Calculated properties

Formula, Symmetry, Method, Remark, Highest polar longitudinal optical phonon frequency [cm⁻¹], experiment
NiAs-type MgTe, -, r2SCAN and r2SCAN+rVV10, -, 269, "MgTe (phase not stated): zone-centre LO phonon = 292 cm⁻¹ (300 K, Raman spectroscopy)"
GaAlAsP, No. 160, r2SCAN meta-GGA, -, 455, -
Li2WO3(TeO3), No. 14, r2SCAN meta-GGA, -, 961, -
CaZnOS, No. 186, r2SCAN meta-GGA, -, 619, -
TlH2PO3, Pna21, r2SCAN meta-GGA, -, 2852, -
La2Bi4O9, No. 5, r2SCAN meta-GGA, -, 601, -
Cu2HfS3, No. 11, r2SCAN meta-GGA, -, 401, -
chondrodite (Mg5Si2O8F2), -, r2SCAN meta-GGA, -, 1065, -
Ca3MnO4, No. 12, r2SCAN+U and HSE06, -, 580, -
LaWN3, R3c, r2SCAN meta-GGA, -, 825, -
Ca12Bi4PN3, No. 229, r2SCAN and r2SCAN+rVV10, -, 491, -
MoO3, No. 62, r2SCAN meta-GGA, has imaginary modes, 1019, -
Sr2ZnSbAs, No. 36, r2SCAN and r2SCAN+rVV10, -, 199, -
Fe3Sb2O4Br4, No. 64, r2SCAN+U+rVV10 and HSE06, has imaginary modes, 709, -
Ba(PF6)2, No. 1, r2SCAN and r2SCAN+rVV10, -, 961, -
Ba2BiTaO6, No. 12, r2SCAN meta-GGA, -, 642, -